Formula, Case, Theory, Remark, Result
Si-Si bond cleavage in SiH2(OH)-Si(OH)3 (a cluster model of silicon) by HF in aqueous solution, "3 additional explicit water molecules, 1 M etchant, associative mechanism", LC-ωPBE-D3(BJ)/SMD//B3LYP-D4, this method missed its lab check, "Gibbs energy barrier at 25 °C (largest rise from the reactants or any minimum reached first, even off the path) 107.5 kJ/mol; log10 of the Eyring rate per bond in s⁻¹ (25 °C, 1 mol/L of etchant) -6.0"
OH⁻-induced Si–Si cleavage of Si(OH)3-SiH3 in water (cluster model for Si), "2 additional explicit water molecules, 1 M etchant, associative mechanism", ωB97M-V/C-PCM//B3LYP-D4, this method missed its lab check, "Gibbs energy barrier at 25 °C (largest rise from the reactants or any minimum reached first) 43.8 kJ/mol; log10 of the Eyring rate per bond in s⁻¹ (25 °C, 1 mol/L of etchant) 5.1"
aqueous cleavage of the Sn-O bond of Sn(OH)3-OSi(OH)3 (a cluster model of a silicate of Sn) by water, "neat H₂O, hydrolytic route, 3 added explicit H₂O", PBE0-D3(BJ)/SMD//B3LYP-D4, "this method missed its lab check; rough, as its top isn't a saddle; the metal has fewer neighbors than in many solids, so may react far more easily than its film; the metal may hold too few waters; ωB97M-V's barriers on metals are below measured ones; forms with a further bridge, which can be much lower, were left out", "Gibbs energy barrier at 25 °C (largest rise from the reactants or any minimum reached first) 37.6 kJ/mol; log10 of the Eyring rate per bond in s⁻¹ (25 °C, in pure water) 6.2"
wet-chemical oxidation of SiGe by aqueous peracetic acid as modeled at the Si-H bond of the SiH2(GeH3)-H cluster, "3 additional explicit water molecules, 1 M etchant, stepwise oxidation", ωB97M-V/C-PCM//B3LYP-D4, this method missed its lab check, "Gibbs energy barrier at 25 °C (largest rise from the reactants or any minimum reached first) 145.8 kJ/mol; log10 of the Eyring rate per bond in s⁻¹ (25 °C, 1 mol/L of etchant) -12.7"
reaction of the OH⁻ anion with Si(OH)3–OSiH3 (model compound for SiO2) that cleaves the Si–O linkage in water, "1 further explicit water, etchant at 1 mol/L, associative path", r2SCAN-D4/SMD//B3LYP-D4, "this method missed its lab check; with so few waters the separated reactants lie too high, so the etchant seems too reactive", "Gibbs energy barrier at 25 °C (largest rise from the reactants or any minimum reached first) 49.4 kJ/mol; log10 of the Eyring rate per bond in s⁻¹ (25 °C, 1 mol/L of etchant) 4.1"
the aqueous cleavage of the Si-Si bond of Si(OH)2F-SiH3 (a cluster model of silicon) by HF2⁻, "3 further explicit waters, etchant at 1 mol/L, associative path", LC-ωPBE-D3(BJ)/SMD//B3LYP-D4, this method missed its lab check, "Gibbs energy barrier at 25 °C (largest rise from the reactants or any minimum reached first) 87.3 kJ/mol; log10 of the Eyring rate per bond in s⁻¹ (25 °C, 1 mol/L of etchant) -2.5"
aqueous Si-Si bond oxidation reaction SiH(OH)2-SiH3 + H2O2 (cluster model of silicon), "explicit solvation by 3 extra H2O, etchant conc. 1 M, nonconcerted oxidation, alternate mechanism to the lowest found", ωB97M-V/C-PCM//B3LYP-D4, this method missed its lab check, Gibbs energy barrier at 25 °C (largest rise from the reactants or any minimum reached first) 93.9 kJ/mol
aqueous cleavage of the Si-N bond of Si(OH)3-NHSiH3 (a cluster model of silicon nitride) by water (helped by NH4⁺), "3 additional explicit water molecules, 1 M etchant, associative mechanism", r2SCAN-D4/SMD//B3LYP-D4, this method missed its lab check; ωB97M-V's Si-N barriers are far below those from measured etch rates, "Gibbs energy barrier at 25 °C (largest rise from the reactants or any minimum reached first) 56.6 kJ/mol; log10 of the Eyring rate per bond in s⁻¹ (25 °C, 1 mol/L of etchant) 2.9"